Simulation summary

AlHgIS (P3m1, trigonal) by BEEF-vdW (remark: without LO-TO splitting) => maximum zone-center phonon frequency (no LO-TO splitting) 442 1/cm
CuHgInTe3 (Cm, monoclinic) by PET-OMAD-S (machine-learned potential) (remark: without LO-TO splitting) => maximum zone-center phonon frequency (no LO-TO splitting) 184 1/cm
MoNb7W4 (I4/mmm, tetragonal), on the lattice of Ta4Nb7Mo by DFT (PBEsol) (remark: without LO-TO splitting) => maximum zone-center phonon frequency (no LO-TO splitting) 231 1/cm
AsB3PSb (Cm, monoclinic) by PET-OMat-S (machine-learned potential) (remark: without LO-TO splitting) => maximum zone-center phonon frequency (no LO-TO splitting) 751 1/cm
ordered Sn0.6Si0.4 (R-3m, rhombohedral) by r2SCAN meta-GGA (remark: without LO-TO splitting) => maximum zone-center phonon frequency (no LO-TO splitting) 442 1/cm
BiGaS6Sb2 (R3m, rhombohedral), on the lattice of BiInSb2S6 by r²SCAN+D3(BJ) (remark: without LO-TO splitting) => maximum zone-center phonon frequency (no LO-TO splitting) 287 1/cm
ordered Cd0.25Zn0.75S0.75Se0.25 (Pmm2, orthorhombic) by r²SCAN+D3(BJ) (remark: without LO-TO splitting) => maximum zone-center phonon frequency (no LO-TO splitting) 325 1/cm
ordered Cd0.25Mg0.75O (P-4m2, tetragonal) by DFT (PBEsol) (remark: without LO-TO splitting) => maximum zone-center phonon frequency (no LO-TO splitting) 612 1/cm
Al3Au4Ca (P4/mmm, tetragonal) by PET-MAD-S 1.6 (machine-learned potential) (remark: without LO-TO splitting) => maximum zone-center phonon frequency (no LO-TO splitting) 267 1/cm
BiOS2Sb (P4/nmm, tetragonal) by DFT-LDA (remark: without LO-TO splitting) => maximum zone-center phonon frequency (no LO-TO splitting) 484 1/cm
AuHfPt2 (I4/mmm, tetragonal), +0.5% biaxial strain in the (001) plane by PET-MAD-S 1.6 (machine-learned potential) (remark: without LO-TO splitting) => maximum zone-center phonon frequency (no LO-TO splitting) 144 1/cm
Pb3MgSeTe3 (Amm2) by r2SCAN meta-GGA (remark: without LO-TO splitting) => maximum zone-center phonon frequency (no LO-TO splitting) 200 1/cm